Calculated properties

Crystal; Symmetry; System; Method; Remark; Total magnetic moment per cell [Bohr magnetons]; Maximum site-projected spin moment [Bohr magnetons]
Sr2HfTiO6; I4/m; V_Hf[0] defect, 40-site supercell; PBEsol; -; 4; 0.261
CsCdF3; R-3m; Au_Cd defect, (111) biaxial strain ε_∥ = +3% (ordered-cell indexing), 25% Au; PBE+D3; -; 1; 0.600
ScLuAl2O6; P-3m1; N_O defect (site 1 of 3), 1/18 substitution; r2SCAN+rVV10; -; 1; 0.483
In5GaP5Sb; P3m1; Se_P defect (site 3 of 5), Se doping level: 20%; optB88-vdW; doubtful; 0.100; 0.044
ZnSiO3; Imm2; Al_Zn defect, Al doping level: 25%; PBE; doubtful; 0.468; 0.076
Ga2AlP2As; P3m1; Pb_Ga defect (next to 1 As and 3 P), 1/8 substitution; PBE+D3(BJ); doubtful: the moment doesn't fit the electron count, so bands are partly filled on this k-mesh; 0.523; 0.057
YNbO4; P21; Sr_Y defect, 1/4 substitution; PBEsol; -; 0.998; 0.237
Cd6S5Se; P3m1; Ag_Cd defect (site 3 of 6), Ag doping level: 16.7%; PBEsol; doubtful; 0.183; 0.065